DFT results

[HSE06 on r²SCAN+rVV10 geometries] Pca2_1 ZrO2 (100) slab in vacuum (2 cation layers), c as the polar axis, 2 O removed from each side per 26 Å² cell, 2 F added for every O removed (remark: not checked against measurements): surface formation energy (mean of both faces, relative to the crystal and free HF and H2O at 0 K) = -1.1 J/m2, E_form referenced to monoclinic P21/c bulk and free molecular HF and H2O at 0 K = -825.9 meV per cation, energy of the parent bulk crystal relative to the bulk monoclinic (P21/c) phase = 62.7 meV per cation, magnitude of the vacuum potential step across the slab = 0.00 eV
[PBEsol on r²SCAN+rVV10 geometries] Pca2_1 Hf0.5Zr0.5O2 (101) slab in vacuum (8 cation layers), [001] polar axis, Hf and Zr on alternating atomic planes, adsorption of 3 H2O per face plus transfer of 1 H⁺ from the positive to the negative face in each 37 Å² cell (remark: not checked against measurements): surface formation energy (mean of both faces, relative to the crystal and free H2O at 0 K) = -0.2 J/m2, total energy referenced to the bulk monoclinic (P21/c) crystal and isolated H2O molecules at T = 0 K = 0.3 meV per cation, energy of the parent bulk crystal relative to the bulk monoclinic (P21/c) phase = 55.2 meV per cation, change in total energy per cell when the adsorbate-free film takes up H2O (negative if stabilizing) = -9.295 eV
[LDA on r²SCAN+rVV10 geometries] substrate-free HfO2 film 8 cation layers thick, cut parallel to the (110) plane of the monoclinic P21/c crystal, 1 × (O → 2 F) per face per cell, cell area 38 Å² (remark: not checked against measurements): surface formation energy (mean of both faces, relative to the crystal and free HF and H2O at 0 K) = 0.5 J/m2, E_form referenced to monoclinic P21/c bulk and free molecular HF and H2O at 0 K = 154.2 meV per cation, reaction energy ΔEr of the pristine film with HF, releasing H2O, per O replaced by 2 F (negative if favourable) = -2.830 eV, magnitude of the vacuum potential step across the slab = 0.00 eV